FeMoF6 (P4122)
functional: r2SCAN+U
heat of formation: -2.69 eV/atom

monoclinic IrSc₂O₅ (Cm, no. 8)
functional: HSE06 hybrid DFT
calculated E_gap: 1.61 eV